First-principles data

r2SCAN+rVV10 run on hydroxylated α-cristobalite SiO₂(101) (single silanols, 4.9 OH/nm²), surface O atom (bonded to H and Si, and to Hf of the adsorbate; level with the adsorbate-free surface's top heavy atom) beside the adsorbed product of the step O-Hf(NEtMe)3* + H2 → O-HfH(NEtMe)2* + HNEtMe (earlier: Hf(NEtMe)4 binds at O-H and loses NEtMe as HNEtMe), coverage 0.61 per nm² (remark: the product may have lower forms) finished: O–H bond length = 0.97 Å, O–Si bond length = 1.65 Å, distance from surface O to the bonded Hf atom of the adsorbate = 2.52 Å